Computed values

Within r²SCAN on r²SCAN+rVV10 geometries, a surface Hf atom (bonded to 6 O, and to Br of the adsorbate; 1.8 Å below the adsorbate-free surface's top heavy atom; one of 3 alike) beside reacted HfBr4 (split into Br3Hf (on Hf and O) and Br (on Hf)) on hydroxylated monoclinic HfO2(-111), with 2.3 terminal OH and 2.3 bridging OH per nm² (coverage 0.76 per nm²) (remark: other products may be lower) is found to have a Bader charge of Hf (ground state) of 2.62 e, a Bader charge of Hf (with the core hole, counting its charge) of 2.74 e and a range of the initial-state Hf 4f7/2 shifts over the like atoms (highest less lowest) of 0.21 eV.